Simulation summary

Crystal & Case & Functional & r(Al–N_leaving) [Å] \\
\hline
the intermediate in the aqueous cleavage of the Al-N bond of Al(OH)F(H2O)-NHAl(OH)2(H2O) (a cluster model of AlN) by HF with H3O⁺ & 3 further explicit waters, etchant at 1 mol/L, its parts already together, a path on which the metal first binds the new group; at this point: with the bond whole and a new group other than water on the metal & B3LYP-D4/C-PCM & 2.000 \\